| Formula | System | Functional | Remark | Result |
|---|---|---|---|---|
| dried amorphous SiO2, with strained, exposed Si and 1.4 free OH per nm² | Si atom (in Cl3Si; bonded to 3 Cl, and to O of the surface) of reacted SiHCl3 (split into Cl3Si (on O) and H (on Si)), coverage 0.69 per nm² | r2SCAN on r2SCAN+rVV10 geometries | one small patch, and a learned potential made the glass; the surface is metastable, as it has a lower form; other products may be lower | net Bader charge of the silicon atom in the ground state 3.00 e; Bader charge of Si with the core hole (hole charge included) 2.68 e; Bader electron gain ΔN of the adsorbate in response to core ionization (overestimates the transferred charge) 0.22 |
| O2 on Si-terminated NbSi2(10-12) | - | r2SCAN+rVV10//rev-vdW-DF2 | the same calculation in rev-vdW-DF2 missed its lab check; some starts fell apart, so it may be short-lived | energy of adsorption (negative = exothermic) -2.63 eV; energy of formation from H2O(g) and H2(g) 2.34 eV |
| the gas-phase dissociative electron attachment e⁻ + SiH2FCl → SiH2F + Cl⁻ | - | ωB97M-V//ωB97X-D3(BJ) | not checked against measurements | 0 K thermochemical threshold energy 1.37 eV |
| Si(CH3)(OH)2–OSiH3 + H3PO4·H3O⁺ (aqueous Si–O cleavage, low-k OSG cluster model) | associative mechanism, 3 additional explicit waters, preformed etchant complex at 1 mol/L | PBE0-D3(BJ)/SMD//B3LYP-D4 | this method missed its lab check | free energy of the pre-reaction complex with respect to the isolated reactants at 25 °C 4.4 kJ mol⁻¹; G_rel of the Si–O bond-forming, H-transfer transition state TS1 (25 °C, zero at separated reactants) 70.4 kJ mol⁻¹; ΔG(INT) vs. separated reactants (adduct, 25 °C) 64.7 kJ mol⁻¹; relative Gibbs energy of TS2 (Si-O cleavage and H transfer, 25 °C, separated reactants = 0) 68.9 kJ mol⁻¹; Gibbs energy ΔG of the post-reactive complex relative to the reactants at infinite separation (25 °C) 22.1 kJ mol⁻¹ |
| an interstitial O2 molecule in amorphous In-Ga-Zn oxide (In:Ga:Zn = 2:3:1) | at a site beside a void where it rests at charge 0 as a triplet O2 molecule, with O bonded to In at 2.56 Å, and O bonded to no metal, Fermi level at the conduction band minimum, against O2 gas | r2SCAN | a learned potential made the glass; not checked against measurements, and a related check on crystals missed; without dispersion; one site in one model | energy required to form the defect in charge state 0 0.77 eV; energy required to form the defect in charge state -1 0.45 eV; energy required to form the defect in charge state -2 -0.08 eV |
| reaction Rh(hfac)(CO)2* + O* → Rh(hfac)(CO)* + CO2* on Rh(211) | hfac: hexafluoroacetylacetonate | harmonic transition-state theory on optB88-vdW//rev-vdW-DF2 | the same calculation in rev-vdW-DF2 missed its lab check on barriers; the saddle is only one stage's, and another may be higher; DFT didn't follow the whole path | 200 °C forward rate constant per site at unit coverages, log10(k/s⁻¹) -3.3; 300 °C forward rate constant per site at unit coverages, log10(k/s⁻¹) -0.6; 400 °C forward rate constant per site at unit coverages, log10(k/s⁻¹) 1.3; log10 of the reverse rate coefficient in s⁻¹ per surface site at 300 °C, for unit coverages of the reacting species 2.4 |
| β-ZrF4(100) with one added ZrF4 unit | ligand transfer F* + SiCl4 → Cl* + SiFCl3, which hands Cl to the added Zr atom (originally bonded to 6 F), 1.54 nm² cell | ωB97M-V//r2SCAN+rVV10 | not checked against measurements | adsorption energy before reaction (negative if bound) -0.46 eV; reaction energy from the separated reactants to the separated products -0.24 eV; energy of reaction from the isolated reactants to the adsorbed products, without desorption -0.71 eV; ΔE_des of the gaseous product 0.47 eV |
| organosilica glass (SiCOH) with equimolar CH3 and Si (model composition Si22C22O33H66) | reaction Si-CH3 + H2 → Si-H + CH4 of one molecule with one Si-CH3 bond, unreacted molecule beside one 1.86 Å bond chosen for a low-energy saddle point, where the attacked Si has 2 O and 2 C neighbours and the leaving C has 3 H and 1 Si, its other bonds lying at 110°, 111° and 112° to this one | r2SCAN+rVV10 | the glass is a bond-switching model | Si···C separation of the attacked centre and the leaving atom 1.85 Å; separation between the Si under attack and the incoming molecule's attacking H 5.17 Å; H(attacking)–H(transferred) distance 0.75 Å; C(leaving)–H(transferred) distance 2.96 Å |
| complex formation equilibrium N2H4 + [Co(H2O)6]²⁺ ⇌ [Co(N2H4)(H2O)5]²⁺ + H2O in aqueous medium | ligand, in any protonation state: hydrazine | r2SCAN-D4/SMD//B3LYP-D4 with no outer waters | the same calculation in ωB97M-V/SMD missed its lab check; the method's mean absolute error on like measurements is 8.8 log units | log stability constant (log₁₀ K) at 25 °C 5.5 |
| reaction HBr* → Br* + H* on Si-terminated ZrSi2(021) (axes c < a < b) | - | RPBE//rev-vdW-DF2 | the saddle is mainly another motion than the bond's breaking; the reactant is unbound in this method, so this means little | activation energy (Ea) relative to the adsorbed reactant state 0.09 eV |
| hexagonal ZnO (P63mc) with Sn substituting for 2.78% of the Zn atoms (1.2×10²¹ cm⁻³) | periodic dopants in the neutral charge state, lattice vectors of the r2SCAN-relaxed undoped host, spin-orbit effects omitted | TASK on r2SCAN geometries | not checked against measurements | VBM shift upon doping, with host-core alignment -0.007 eV; unfolded weight at the valence band edge Ev 94 %; Sn-projected weight of the valence-band edge 0.1 % |
| aqueous oxidation of the Si-Si bond of SiH3-SiH3 (a cluster model of silicon) by H2O2 with HF | microsolvated by 3 additional waters, 1 M etchant with its components preassociated, oxidation in a single step | LC-ωPBE-D3(BJ)/SMD//B3LYP-D4 | this method missed its lab check | maximum Gibbs energy rise from the reactants or any minimum to a later transition state at 25 °C 151.6 kJ mol⁻¹; base-10 logarithm of the per-bond Eyring rate in s⁻¹ at 25 °C and a pre-associated etchant concentration of 1 mol L⁻¹ -13.8 |
| uncovered (111) face of iridium | C atom (in CH3Cl2Si; bonded to 3 H and Si) of reacted SiMeCl3 (split into CH3Cl2Si (on Ir) and Cl (on Ir)), adsorbed at an areal density of 0.98/nm² | RPBE ΔSCF on r2SCAN+rVV10 geometries | not checked against measurements; other products may be lower | core-level C 1s binding-energy shift (relative to C bonded to 3 H and Si in gaseous SiMeCl3, after adding the adsorbate-free surface's work function) -1.84 eV |
| dissociation of adsorbed CH3CHCH into adsorbed CH3CCH and H on Mo/N-terminated β-Mo2N(001) | - | rev-vdW-DF2 | not checked against measurements | ΔE of reaction with adsorbates at infinite separation -0.12 eV |
| rutile-phase TiO2 with 1 substitutional Si on the Ti sublattice per 8-formula-unit supercell | (110) film, +2% epitaxial strain, C2 structure | HSE06 on r2SCAN+rVV10 geometries | not checked against measurements; for one orientation of the dopants | calculated E_gap 3.42 eV |
| breakdown of SiFN(CH3)2 already adsorbed on Co/Si-terminated CoSi(100) into N(CH3)2* and SiF* | - | r2SCAN+rVV10//rev-vdW-DF2 | the same calculation in rev-vdW-DF2 missed its lab check; the slab's lower magnetic state isn't used | activation energy (Ea) relative to the adsorbed reactant state 1.12 eV |
| isolated neutral Mo–Lu atom pair | collision treated classically, repulsive wall only, lowest state found, as a function of relative translational energy | scalar-relativistic LDA | not checked against measurements | transport cross section at 100 eV 4.63 Å²; transport cross section at 300 eV 3.11 Å²; transport cross section at 1000 eV 1.84 Å²; transport cross section at 3000 eV 1.04 Å² |
| gas-phase dissociative ionization e⁻ + GeH2MeCl → GeHMeCl⁺ + H + 2 e⁻ | - | B2GP-PLYP-D3(BJ)//ωB97X-D3(BJ) | not checked against measurements | 0 K thermochemical threshold energy 10.83 eV |
| reaction Mo(N(CH3)2)4* + H* → Mo(N(CH3)2)3* + HN(CH3)2* on Mo(110) precovered with 11.4 H per nm² | surface cell area 1.75 nm² | r2SCAN+rVV10//rev-vdW-DF2 | the same calculation in rev-vdW-DF2 missed its lab check on clean surfaces' barriers | activation barrier from reactants adsorbed at infinite separation 1.52 eV |
| gas-phase reaction Zr(OMe)3(OEt) → ZrH(OMe)3 + MeCHO | - | PBE0-D3(BJ)//ωB97M-V | not checked against measurements; the saddle lies below the separated products | enthalpy of activation, ΔH‡, at T = 298 K for one step 204.8 kJ mol⁻¹ |
| amorphous phase of In-Ga-Zn-O with 1:3:6 cation stoichiometry | Ga atom (neighbours O at 1.83, 1.88 and 1.94 Å; H at 1.57 Å; nearest metal Zn at 3.04 Å; 1.57 Å from the defect) at an O vacancy holding one H (charge -1; as H on metal; the missing O was bonded to 1 Ga and 3 Zn; nearest metals Zn at 1.4 Å, Zn at 1.4 Å, Zn at 1.6 Å, Zn at 3.4 Å and Zn at 3.4 Å) | LAK on r2SCAN geometries | such values missed their lab check; a learned potential made the glass; metals trap two of the electrons, and in HSE06 such forms are almost never as stable as charge +1 | quadrupole interaction constant C_Q of the ⁷¹Ga nucleus 23.7 MHz; EFG tensor asymmetry 0.64 |
| amorphous TiO2 surface with an OH density of 4.1 nm⁻² | TiCl4 adsorbed on a full inhibitor layer of aniline (bound by aniline + OH* → C6H6N* + H2O; 2.7 per nm²), A = 1.46 nm², P = 10 Pa | transition-state theory on HSE06-D3(BJ)//r2SCAN+rVV10 | not checked against measurements; one patch of a glass that a learned potential made; with estimated vibrations | log₁₀ of the equilibrium fractional surface coverage of the undissociated molecule at 250 °C, reactions excluded 0.0 |
| amorphous In-Ga-Zn oxide (In:Ga:Zn = 1:3:2) | O atom (bonded to 2 Ga and 1 Zn; 2.56 Å from the defect) at an O vacancy holding two H (charge +2; as one H on metal and a hydroxyl; the missing O was bonded to 2 In, 1 Ga and 1 Zn; nearest metals Ga at 1.7 Å, In at 2.2 Å, Zn at 2.6 Å, In at 2.7 Å and Ga at 3.7 Å) | r2SCAN | such values missed their lab check; a learned potential made the glass | ¹⁷O C_Q 4.47 MHz; EFG tensor asymmetry 0.31 |
| the gas-phase reaction Sn(NMe2)4 + HF → SnF(NMe2)3 + HNMe2 | - | r2SCAN-D4//PBE0-D3(BJ) | not checked against measurements | molar enthalpy of reaction, Δ_rH_m, at 298 K -73.6 kJ mol⁻¹ |